First-principles data

compound	space group	case	theory	remark	result
Pd2Co3Fe3	P4mm	-	TM	-	net moment 1.8 μB per atom
SnAu2Al2	P3m1	on the lattice of Ga2Au2Sn	LDA	-	calculated band gap 0.0 eV
GaAuHf	P-62m	on the lattice of HfRhGa	OFR2	-	density of states within about 0.2 eV of the Fermi level 0.524 states/eV per atom
GeH3Cl	Cmc21	at 2 GPa	rVV10	-	lowest optical phonon at the zone centre (negative if imaginary) 58.81 cm⁻¹
Li6W	Fm-3m	-	optB88-vdW	doubtful: a missing or small moment may come from starting with too little spin, or none	volume 19 Å³ per atom
Ga2CaSe2Te2	Cccm	-	r2SCAN	-	static permittivity 15
ZrIrGa5	P4/mmm	+2% biaxial strain in the (001) plane, other dimensions held	r2SCAN	-	calculated band gap 0.0 eV
NiCo3	R-3m	+3% biaxial strain in the (0001) plane, other dimensions held	LDA+SOC	-	net moment 1.4 μB per atom
ScIn3S6	R-3	-	HSE06	-	energy relative to the R3 order -8.467 meV/atom
RhMn5	Cmmm	-	MACE-MPA-0 (machine-learned potential)	-	shear modulus (Hill average) 82.34 GPa; Young's modulus (Hill average) 202.0 GPa; highest zone-centre vibration of the computed cell 192.1 cm⁻¹; Poisson's ratio (Hill average) 0.227; longitudinal speed of sound in a polycrystal 5.179 km/s; transverse speed of sound in a polycrystal 3.078 km/s
AsIn2AlO6	R3	-	r2SCAN	-	energy of formation -1.9 eV per atom
SnInCu6	P-6m2	+0.75% biaxial strain in the (0001) plane	optPBE-vdW	-	calculated band gap 0.0 eV